Calculated properties

When NaMgCl3 (R3c, rhombohedral) is calculated with r2SCAN+rVV10, the highest piezoelectric coupling k² for thickness-longitudinal vibration is 1.5 %, the maximum longitudinal piezoelectric strain coefficient is 7.1 pC/N, the highest longitudinal piezoelectric stress constant is 0.25 C m⁻², the highest e31,f of a substrate-clamped film is 0.20 C m⁻², the g33,max is 101.3 mV m/N and the (e31,f²/ε)_max is 0.6 GPa.
We ran r2SCAN on CuScSe2 (P3m1, trigonal) and found that its highest piezoelectric coupling k² for thickness-longitudinal vibration is 0.9 %, its maximum longitudinal piezoelectric strain coefficient is 5.5 pC/N, its highest longitudinal piezoelectric stress constant is 0.46 C m⁻², its highest e31,f of a substrate-clamped film is 0.38 C m⁻², its g33,max is 29.2 mV m/N and its (e31,f²/ε)_max is 0.7 GPa.
We ran r2SCAN on NaSrTi2VSiO10 (C2, monoclinic) and found that its highest piezoelectric coupling k² for thickness-longitudinal vibration is 25.9 %, its highest longitudinal piezoelectric stress constant is 5.26 C m⁻², its highest e31,f of a substrate-clamped film is 2.95 C m⁻², its (e31,f²/ε)_max is 13.4 GPa, its hydrostatic charge constant (dh) is 21.3 pC/N and its maximum thickness-shear mode (TSM) coupling k² is 16.5 %.
We ran r2SCAN on KMg(CO3)F (P-6) and found that its highest piezoelectric coupling k² for thickness-longitudinal vibration is 1.1 %, its maximum longitudinal piezoelectric strain coefficient is 5.4 pC/N, its highest longitudinal piezoelectric stress constant is 0.22 C m⁻², its g33,max is 99.0 mV m/N, its hydrostatic charge constant (dh) is 0.0 pC/N and its highest piezoelectric charge constant in shear is 10.8 pC/N.